Calculated properties

PBE0-D3(BJ)/SMD//B3LYP-D4 run on the aqueous cleavage of the B-O bond of BF2-OSi(OH)3 (a cluster model of borosilicate glass) by HF with HCl, 3 further explicit waters, etchant at 1 mol/L, its parts already together, associative path (remark: this method missed its lab check; rough, as its top isn't a saddle) finished: Gibbs free energy of activation ΔG‡ at 25 °C for the greatest climb from the reactants or any previously reached minimum = 68.9 kJ mol⁻¹, log10 of the Eyring rate constant per bond (s⁻¹) at 25 °C and 1 M preassociated etchant = 0.7
r2SCAN-D4/SMD//B3LYP-D4 run on the aqueous cleavage of the Ga-O bond of Ga(OH)F(H2O)-OGa(OH)2(H2O) (a cluster model of Ga2O3) by H2O2 (keeping its O-O bond), 3 further explicit waters, etchant at 1 mol/L, a path on which the metal first binds the new group (remark: this method missed its lab check; includes the metal's uptake of water; the metal may hold too few waters; forms with a further bridge, which can be much lower, were left out) finished: free energy of the product complex with respect to the isolated reactants at 25 °C = -6.0 kJ mol⁻¹
rev-vdW-DF2 run on the reaction Rh(acac)(cod)* + O* → Rh(acac)* + cyclo[CH(O)CH2CH2CHCHCH2CH2CH]* on Rh(100), acac: acetylacetonate, cod: 1,5-cyclooctadiene (remark: this method missed its lab check; close to its periodic image, so may depend on the cell's size; only an estimate, as no saddle converged) finished: activation energy relative to the separately adsorbed reactants = 2.26 eV
r2SCAN with half a core hole run on amorphous Ga-Zn oxide (Ga:Zn = 1:1), random O atom, defect-free (remark: such values missed their lab check; a learned potential made the glass) finished: onset energy E_onset of the O K absorption edge at 0.25 Mb (average of 64 site values, 1 eV broadening, calibrated against the measured ZnO peak) = 532.49 eV, O K-edge onset (σ = 0.25 Mb, 1 eV broadening, calibrated to expt. ZnO peak, min. of 64 sites) = 531.51 eV, upper end of the range of oxygen K-edge onsets across 64 sites (defined at 0.25 Mb, 1 eV spectral broadening, energy axis calibrated with the measured ZnO peak) = 533.23 eV, spread (1 s.d.) of the X-ray absorption onset at the oxygen K edge among 64 sites = 0.38 eV, average O K-edge NEXAFS onset energy (27 sites each bonded to 2 Ga and 1 Zn, 0.25 Mb cross-section criterion, 1 eV broadening, aligned using the experimental ZnO peak) = 532.62 eV, average O K-edge NEXAFS onset energy (5 sites each bonded to 2 Ga and 2 Zn, 0.25 Mb cross-section criterion, 1 eV broadening, aligned using the experimental ZnO peak) = 532.61 eV
ωB97M-V//ωB97X-D3(BJ) run on gas-phase dissociation Ru(CO)2(tBu-dad)⁺ → Ru(CO)(tBu-dad)⁺ (rearranged) + CO, tBu-dad: 1,4-di-tert-butyl-1,4-diazabutadiene (remark: not checked against measurements; far from the other functionals) finished: reaction energy for dissociation at 0 K = 1.96 eV
B3LYP-D4/C-PCM run on Si(OH)3-C6H5 in water, unreacted, with the bond to be attacked shown as a dash finished: internuclear distance of the scissile Si–C bond to the leaving group = 1.850 Å
r2SCAN + one-dimensional multiphonon theory with HSE06 coupling run on GaAs, tungsten interstitial, spin magnetic moments of 2 and 1 μB in charge states +2 and +1, respectively (remark: from an extrapolated curve; such values missed their lab check badly, and real capture can be far faster) finished: direct NMP hole capture cross section, 300 K, charge state +1 = 4.1e-16 cm²
r2SCAN+rVV10//rev-vdW-DF2 run on reaction Sc(acac)3* → Sc(CH3C(O)CHC(CH2)O)(acac)2* + H* on Al/Sc-terminated Al3Sc(111) precovered with 6.9 H per nm², 2.03 nm² cell, acac: acetylacetonate (remark: the same calculation in rev-vdW-DF2 missed its lab check on clean surfaces' barriers; the search may have missed a lower arrangement of the layer; any barrier to entering the layer is left out) finished: transition-state energy relative to the gas-phase reactant = -1.31 eV